{"formula": "(111) face of bare silver", "case": "ordered monolayer of the alkyne C8H6 (R-C≡CH → RCC* + ½ H2, R = phenyl), coverage 4.63 molecules nm⁻², 2 per surface cell", "xc": "rev-vdW-DF2", "remark": "this kind of calculation missed its lab check; such changes were mostly too negative", "change in work function on coating [eV]": -1.50}
{"formula": "sapphire (aluminium oxide)", "case": "palladium-on-aluminum substitution, charge -2, spin 1/2, about C1 symmetry, nucleus: O with 3 Al at 1.75 to 1.87 Å and 1 Pd at 2.13 Å, 2.13 Å from the atom with the most spin", "xc": "DD-PBE0 on HSE06 geometries", "isotropic ¹⁷O hyperfine coupling a [MHz]": -7.63, "axial ¹⁷O hyperfine coupling b (A∥ = a + 2b) [MHz]": -3.14, "quadrupole coupling eQVzz/h of ¹⁷O [MHz]": 2.26, "net spin on the atom (in its Voronoi cell) [electrons]": 0.013}
{"formula": "bare AlN(10-10)", "case": "C atom (in C10H24N3W; bonded to 3 H and C; one of 6 alike) of reacted W(NtBu)2(NMe2)2 (split into C10H24N3W (on Al and N) and C2H6N (on Al)), coverage 0.59 per nm²", "xc": "HSE06 ΔSCF on r²SCAN+rVV10 geometries", "remark": "not checked against measurements; other products may be lower", "core-level C 1s binding-energy shift (relative to C bonded to 3 H and C in gaseous W(NtBu)2(NMe2)2) [eV]": 0.11}
{"formula": "a free-standing (101) film of 8 cation layers cut from polar orthorhombic (Pca21) ZrO2", "case": "polar axis c, with 1 × (O²⁻ added on the positive face and O²⁻ taken off on the negative face) per 37 Å² cell", "xc": "one-shot HSE06 on r²SCAN+rVV10 orbitals and geometries", "remark": "not checked against measurements; the bare film is only metastable", "change in ionisation energy from the bare film (from the bulk band edge, mean of both faces) [eV]": -0.64}
{"formula": "gas-phase ion-pair formation e⁻ + AlCl2(SMe) → AlCl2⁻ + SMe⁺ (rearranged) + e⁻", "xc": "r²SCAN-D4//ωB97X-D3(BJ)", "remark": "not checked against measurements", "thermochemical threshold energy at 0 K [eV]": 9.51}
{"formula": "V_O near the a-Al₂O₃/a-SiO₂ interface", "case": "0.5 Å into the amorphous SiO2 from interface 1, total charge +2, reaction: H in the O vacancy + H on a nearby anion → the vacancy + H2", "xc": "HSE06 + transition-state theory with a kT/h prefactor", "remark": "one path at one site in one model; an end point may not be fully relaxed; the products have a lower arrangement; not checked against measurements", "log10 of the zero-point-corrected reverse rate per second (at 125 °C)": 8.8, "log10 of the zero-point-corrected reverse rate per second (at 400 °C)": 10.7}
{"formula": "zinc-blende gallium(III) arsenide", "sg": "F4̄3m", "case": "oxygen–silicon defect pair (O(As)–Si(Ga)), charge +1, spin 1/2, about C1 symmetry, nucleus: Ga with 3 As at 2.40 to 2.42 Å, 4.14 Å from the atom with the most spin", "xc": "DD-PBE0 on HSE06 geometries", "remark": "this charge is never the stable one; the isotropic part lacks core polarization", "isotropic ⁶⁹Ga hyperfine coupling a [MHz]": 50.3, "axial ⁶⁹Ga hyperfine coupling b (A∥ = a + 2b) [MHz]": 18.3}
{"formula": "clean TiN(100) surface", "case": "C atom (bonded to 3 H and N) of intact adsorbed MeNH2, θ = 0.86 nm⁻²", "xc": "PBEsol ΔSCF on r²SCAN+rVV10 geometries", "remark": "its lab check passed, but had no case like this", "core-level C 1s binding energy (from the Fermi level, calibrated to one measured line) [eV]": 287.08}
{"formula": "Fe_5 on clean TaC(100)", "case": "non-reacted adsorption configuration", "xc": "RPBE", "remark": "the same calculation in r2SCAN+rVV10 missed its lab check; its magnetic state differs between methods", "energy of the heaped or upright form less the flat-lying form [eV]": -0.25}
{"formula": "B4 zinc(II) oxide", "case": "potassium-on-zinc substitution, N_defect = 1e20 cm^-3, charge state -1, free-carrier scattering omitted", "xc": "HSE06 (partly with r²SCAN force constants) + T-matrix and Boltzmann transport", "remark": "the same calculation in r2SCAN missed its lab check on dopants that give free carriers; the longest shear waves are probably too slow", "mean phonon-defect scattering rate from the mass change alone (0.5 THz) [ns⁻¹]": 0.0017, "mean phonon-defect scattering rate from the mass change alone (1 THz) [ns⁻¹]": 0.025}
{"formula": "ethanol on the clean Nb(110) surface", "case": "molecular adsorption, coverage 0.81 nm⁻²", "xc": "rev-vdW-DF2", "remark": "the same calculation in r2SCAN+rVV10 missed its lab check; at best metastable, as a reacted form is lower in r2SCAN+rVV10", "adsorption energy (negative if bound) [eV]": -0.98}
{"formula": "rock-salt magnesia", "case": "boron–lithium defect pair (B(Mg)–Li(Mg)), most stable configuration of each charge state", "xc": "HSEsol", "remark": "not checked against measurements", "lowest principal value of the elastic dipole (positive if it expands the crystal) (charge 0) [eV]": -3.3, "middle principal value of the elastic dipole (positive if it expands the crystal) (charge 0) [eV]": -1.1, "highest principal value of the elastic dipole (positive if it expands the crystal) (charge 0) [eV]": 5.1}
{"formula": "wurtzite Al0.75Sc0.25N with Ca on 4.17% of the cation sites and O on 4.17% of the anion sites", "case": "stress-free, one quasi-random Al34Sc12Ca2N46O2 cell, uniform polarization reversal through the layered hexagonal structure", "xc": "LDA", "remark": "not checked against measurements", "switching barrier [meV per formula unit]": 83.9, "energy of the reversed state relative to the start, with the dopants left in place [meV per formula unit]": 11.9, "spontaneous polarization (half the charge switched along c) [μC/cm²]": 110.1}
{"formula": "amorphous GaZnO_x (Ga/Zn = 2/1)", "case": "Zn atom (bonded to 4 O; 3.01 Å from the defect) at an O vacancy holding one H (charge -1; as H on metal; the missing O was bonded to 3 Ga; nearest metals Ga at 1.5 Å, Ga at 1.7 Å, Ga at 2.1 Å, Zn at 3.6 Å and Ga at 3.6 Å)", "xc": "HSE06 on r²SCAN geometries", "remark": "such values missed their lab check; a learned potential made the glass; metals trap two of the electrons", "quadrupole coupling C_Q of ⁶⁷Zn [MHz]": 17.6}
{"formula": "interstitial Co in densified vitreous SiO₂", "case": "charge state +1, EF at midgap, averaged over the lowest-energy site of each cell", "xc": "DD-PBE0 on r²SCAN geometries", "remark": "not checked against measurements; the glass is a bond-switching model", "solution energy (against a free Co atom) [eV]": -1.94}
{"formula": "non-crystalline In–Ga–Zn oxide with [In]:[Ga]:[Zn] = 1:2:1", "case": "In atom (with a share of the trapped electrons; neighbours O at 2.21, 2.25, 2.30, 2.31 and 2.32 Å; nearest metal Ga at 2.75 Å; 1.69 Å from the defect) at an O vacancy with one H 2.3 Å away (charge -1; as H on metal; the missing O was bonded to 1 In, 2 Ga and 1 Zn; the metals nearest to the vacant site are Ga at 1.6 Å, In at 1.7 Å, Ga at 2.5 Å, Zn at 2.6 Å and In at 3.7 Å)", "xc": "HSE06 on r²SCAN geometries", "remark": "such values missed their lab check, which had only other elements; a learned potential made the glass; metals trap two of the electrons, and in HSE06 such forms are almost never as stable as charge +1", "quadrupole coupling C_Q of ¹¹⁵In [MHz]": -196, "field-gradient asymmetry η": 0.33}
{"formula": "O vacancy near the interface of HfO2/SiO2 on Si(001) (model 2)", "case": "2.8 Å into the amorphous SiO2 from interface 3, the second interface of SiO2 with HfO2, at a site bonded to 2 Si, Fermi level at the VBM of Si, against O2 molecules", "xc": "r2SCAN", "remark": "one site in one model; not checked against measurements", "formation energy (charge 0) [eV]": 5.64}
{"formula": "thulium-doped HfO₂ in the polar Pca2_1 phase, Tm on 6.25% of cation sites with compensating V_O on 1.56% of O sites", "case": "cell and ions relaxed to zero stress, single Hf₃₀Tm₂O₆₃ SQS cell, single-domain state, 1 along the long axis, 3 along P measured from the fluorite phase", "xc": "PBEsol", "remark": "not checked against measurements", "elastic constant C11 [GPa]": 374, "elastic constant C22 [GPa]": 382, "elastic constant C33 [GPa]": 379, "elastic constant C23 [GPa]": 129, "elastic constant C13 [GPa]": 118, "elastic constant C12 [GPa]": 150}
{"formula": "clean Si(001)-(2×1) surface", "case": "band of the Ge-H stretch of GeH2 bonded to C and Si (the lower in wavenumber of 2 such; one mode per cell) at the reacting site after the step GeH3CH3(g) → GeH2CH3* + H* (at the two atoms of one dimer (bare Si and bare Si)), in-plane cell area of 2.4 nm²", "xc": "PBEsol", "remark": "not checked against measurements; the product may have lower forms; rough, from few k-points", "infrared intensity (per cell, summed over both in-plane directions) [km/mol]": 220}
{"formula": "gas-phase oxidative addition NbHCp2 + Si2H6 → NbH(SiH3)2Cp2", "xc": "PBE0-D3(BJ)//ωB97X-D3(BJ)", "remark": "the same calculation in ωB97M-V missed its lab check on transition metals' reaction enthalpies", "reaction enthalpy at 298 K [kJ/mol]": -168.5}
{"formula": "amorphous GaZnO_x (Ga/Zn = 1/5)", "case": "O atom (bonded to 1 Ga and 2 Zn; 3.44 Å from the defect) at interstitial H (charge -1; as a hydroxyl; nearest metals Zn at 2.4 Å, Ga at 2.4 Å, Zn at 2.5 Å, Zn at 2.7 Å and Zn at 2.7 Å)", "xc": "HSE06 on r²SCAN geometries", "remark": "such values missed their lab check; a learned potential made the glass; metals trap two of the electrons, and in HSE06 such forms are almost never as stable as charge +1; includes a lasting rearrangement of the glass", "quadrupole coupling C_Q of ¹⁷O [MHz]": 3.82}
{"formula": "V_O near the a-La₂O₃/a-SiO₂ interface", "case": "d = 4.0 Å from interface 2 into a-La₂O₃, local coordination 4 × La", "xc": "HSE06", "remark": "one site in one model; a metastable level; the glass itself may hold the carrier; not converged with the cell's size; this method missed its lab check", "transition level above valence band of amorphous La2O3 (+1/0) [eV]": 3.86, "transition level below conduction band of amorphous La2O3 (+1/0) [eV]": 0.87, "transition level above valence band of amorphous SiO2 (+1/0) [eV]": 5.95, "transition level below conduction band of amorphous SiO2 (+1/0) [eV]": 1.52}
{"formula": "SiC (carborundum)", "sg": "P6₃mc", "case": "N substituting for Si at the 90° Si-core basal Shockley partial, 4H polytype, Burgers vector 1/3⟨1-100⟩, line along ⟨11-20⟩, glide plane (0001), core structure: glide set, with the single-period reconstruction, one defect per 12.3 Å of line", "xc": "r2SCAN", "distance from N to its nearest atom (at the core, charge 0) [Å]": 1.55, "Löwdin charge of N (at the core, charge 0) [e]": -0.41, "Hirshfeld moment of N (at the core, charge 0) [μB]": 0.10, "distance of its best site from the core's centre (charge 0) [Å]": 3.6, "excess Voronoi volume of its best site in the clean core (charge 0) [%]": -2.8}
{"formula": "bare InP(110)", "case": "surface In atom (bonded to 3 P, and to Cl of the adsorbate; 0.5 Å below the adsorbate-free surface's top heavy atom) beside intact adsorbed SiMe3Cl, coverage 0.68 per nm²", "xc": "r²SCAN+rVV10", "shortest bond length In-P [Å]": 2.52, "longest bond length In-P [Å]": 2.54, "bond length In-Cl (to the adsorbate) [Å]": 2.82}
{"formula": "WC (tungsten monocarbide)", "sg": "P6̄m2", "case": "vacancy-assisted rhodium migration, substitutional on the W site, paired with V_W", "xc": "r2SCAN", "remark": "not checked against measurements; activation energies built on it missed their lab check", "migration barrier (within the (001) plane) [eV]": 3.96, "upper bound on the migration barrier (in all three dimensions) [eV]": 4.35, "top of the highest hop in which the guest moves (above the lowest guest-vacancy pair) [eV]": 3.73}
{"formula": "zinc-blende boron monoarsenide", "case": "phosphorus interstitial defect, N_defect = 1e20 cm^-3, charge state +1, free-carrier scattering omitted", "xc": "HSE06 (partly with r²SCAN force constants) + T-matrix and Boltzmann transport", "remark": "the same calculation in r2SCAN missed its lab check on dopants that give free carriers; from a small supercell, whose images affect the defect strongly", "lattice thermal conductivity at 200 K [W/(m K)]": 98.8, "lattice thermal conductivity at 400 K [W/(m K)]": 81.3, "lattice thermal conductivity at 600 K [W/(m K)]": 71.6}
{"formula": "short-circuited metal-insulator-metal stack (metal: Ta(110), insulator: wurtzite Ga₀.₆₇Sc₀.₃₃N(0001))", "case": "film of 8 cation monolayers, minority cations ordered in zigzag chains, bcc Ta strained in-plane to the film, single-domain", "xc": "r²SCAN+rVV10", "remark": "not checked against measurements", "lower principal strain of the electrode to fit the film (positive if tensile) [%]": 4.3, "higher principal strain of the electrode to fit the film (positive if tensile) [%]": 6.4}
{"formula": "SiH₂Cl₂* dissociation to SiH₂Cl* and Cl* on the Co/Si-terminated CoSi(100) surface at a preadsorbed CO coverage of 3.4 nm⁻²", "case": "in-plane cell area 1.17 nm²", "xc": "r²SCAN+rVV10//rev-vdW-DF2", "remark": "not checked against measurements; the slab's lower magnetic state isn't used", "reaction energy (each species adsorbed separately) [eV]": -0.36}
{"formula": "amorphous InZnO_x (In/Zn = 1/5)", "case": "Zn atom (bonded to 4 O; 3.32 Å from the defect) at an O vacancy (charge 0; the missing O was bonded to 1 In and 3 Zn; nearest metals Zn at 1.6 Å, Zn at 2.1 Å, Zn at 2.3 Å, In at 2.6 Å and Zn at 3.3 Å)", "xc": "r2SCAN", "remark": "such values missed their lab check; a learned potential made the glass", "quadrupole coupling C_Q of ⁶⁷Zn [MHz]": 20.5, "field-gradient asymmetry η": 0.69}
{"formula": "amorphous InGaZnO₄", "case": "Zn atom (neighbours O at 1.99, 2.00 and 2.00 Å; nearest metal Zn at 2.70 Å; 1.91 Å from the defect) with the most spin in its sphere at an O vacancy holding one H (charge 0; as H on metal; the missing O was bonded to 1 Ga and 3 Zn; nearest metals Zn at 1.7 Å, Zn at 1.9 Å, Ga at 2.1 Å, Zn at 2.2 Å and In at 3.4 Å)", "xc": "r2SCAN", "remark": "a learned potential made the glass; it may ionize in a larger cell; this form is never the stable one in HSE06", "net s spin on the atom (in its PAW sphere) [electrons]": 0.083, "net p spin on the atom (in its PAW sphere) [electrons]": 0.060, "net d spin on the atom (in its PAW sphere) [electrons]": -0.006}
{"formula": "ZnTe (F-43m) with Br replacing 3.12% of the Te atoms (5.6×10²⁰ cm⁻³)", "case": "periodic doping, neutral charge state, lattice vectors held at pristine r2SCAN+rVV10 values, SOC off", "xc": "HSE06 on r²SCAN geometries", "remark": "not checked against measurements", "band velocity relative to the undoped band's (corrected for the array's band folding, at the Fermi surface)": 0.98, "spectral weight kept by the unfolded band (at the Fermi surface) [%]": 94, "share of the band on Br (at the Fermi surface) [%]": 3.4, "share of the band on the replaced atom before doping (at the Fermi surface) [%]": 1.4}
{"formula": "amorphous SiO2 on amorphous InGaZnO4", "case": "O vacancy with added H (charge +3; 3.0 Å into the amorphous InGaZnO4 from the interface; nearest its centre are H at 0.0 Å, O at 1.0 Å and Zn at 2.4 Å) in a stack", "xc": "PBEsol on HSE06 geometries", "remark": "atoms' shifts narrowly missed their lab check; one small model of the interface; includes a wider rearrangement of the stack; an unsure alignment; atoms move off their sites; the passivant doesn't stay bonded at the defect", "initial-state O 1s binding-energy shift caused by the defect (one atom 3.0 Å from the defect's centre, the 2nd highest in value of 3 sorts there) [eV]": 0.03, "initial-state O 1s binding-energy shift caused by the defect (one atom 3.0 Å from the defect's centre, the highest in value of 3 sorts there) [eV]": 0.76, "initial-state O 1s binding-energy shift caused by the defect (one atom 3.1 Å from the defect's centre) [eV]": 0.65, "initial-state In 3d binding-energy shift caused by the defect (one atom 3.2 Å from the defect's centre) [eV]": 0.02, "initial-state O 1s binding-energy shift caused by the defect (one atom 3.3 Å from the defect's centre) [eV]": -0.21, "initial-state In 3d binding-energy shift caused by the defect (one atom 3.3 Å from the defect's centre) [eV]": 0.14}